Simulation summary

[r2SCAN+rVV10] amorphous Si3N4 with 4.3 NH2 and 4.3 NH per nm², reaction N-H* + Ru(EtCp)2 → N-Ru(EtCp)* + EtCpH (Ru(EtCp)2 = bis(ethylcyclopentadienyl)ruthenium) at a full inhibitor layer of HCOOH (bound by HCOOH + NH2* → CHO2* + NH3; 4.3 per nm²), 1.16 nm² cell (remark: one patch of a glass that a learned potential made; the slab has a lower form): atoms-in-molecules (AIM) charge of the reacting N atom at the transition state = -1.98 e, atoms-in-molecules (AIM) charge of the reacting H atom at the transition state = 0.13 e, atoms-in-molecules (AIM) charge of the reacting Ru atom at the transition state = 0.76 e, atoms-in-molecules (AIM) charge of the reacting C atom at the transition state = -0.16 e